{"compound": "Be-Ta compound Be17Ta2", "space_group": "R-3m", "system": "neutral antisite beryllium on the tantalum sublattice, supercell of 38 atoms, under tantalum-rich conditions", "method": "rev-vdW-DF2", "remark": "doubtful: it includes the strain energy of another functional's geometry", "E_f [eV]": 2.52}
{"compound": "Pt6LaGe3Si", "space_group": "P-6m2", "system": "gold substituting for platinum (11-fold site), site fraction 1/18", "method": "r2SCAN", "lattice constant a [Å]": 7.225, "c-axis length [Å]": 4.061, "average nearest-neighbor distance at the 11-coordinate dopant site [Å]": 2.847, "volume change per atom [%]": 0.801}
{"compound": "gold rhodium oxide AuRhO2", "space_group": "P63/mmc", "method": "HSE12s", "calculated largest energy gap near the Fermi level [eV]": 2.009, "calculated energy gap between occupied and unoccupied states [eV]": 2.009}
{"compound": "lutetium scandium indium oxide Lu3Sc3In2O", "space_group": "Fmm2", "method": "WC", "calculated energy gap [eV]": 0.00}